With r²SCAN+rVV10, we obtain for Rb3Tl3CaBr8 in R-3m a band centre from the valence band top (filled shells, Br 4p) of -1.36 eV.
With r²SCAN+rVV10, we obtain for orthorhombic CaSn4Te5 in Immm, no. 71 a band centre from the valence band top (filled shells, Te 5p) of -2.98 eV.
Calculations on Ba4Ge3S9Cl2 in P63 with r²SCAN+rVV10 yield a band centre from the valence band top (filled shells, S 3p) of -1.46 eV, an electrons per atom (filled shells, Cl 3p) of 5.8 and a band centre from the valence band top (filled shells, Cl 3p) of -2.34 eV.
With r²SCAN+rVV10, we obtain for orthorhombic BaEr2Te4 in Pnma, no. 62 a band centre from the valence band top (filled shells, Te 5p) of -2.06 eV.
With r²SCAN+rVV10, we obtain for monoclinic Na2Pb3Te6Zr in C2/m, no. 12 a band centre from the valence band top (filled shells, Te 5s) of -10.97 eV, an electrons per atom (filled shells, Te 5p) of 4.6 and a band centre from the valence band top (filled shells, Te 5p) of -2.35 eV.
Calculations on rhombohedral BaBr6In2 in R3, no. 146 with r²SCAN+rVV10 yield a band centre from the valence band top (filled shells, Br 4p) of -2.11 eV.
With r²SCAN+rVV10, we obtain for monoclinic Cl6HOsTl in Cm, no. 8 a band centre from the valence band top (filled shells, H 1s) of -7.46 eV, an electrons per atom (filled shells, Cl 3p) of 5.3 and a band centre from the valence band top (filled shells, Cl 3p) of -3.41 eV.
Calculations on orthorhombic GeMg3P4Rb2 in C222, no. 21 with r²SCAN+rVV10 yield a band centre from the valence band top (filled shells, P 3p) of -1.77 eV.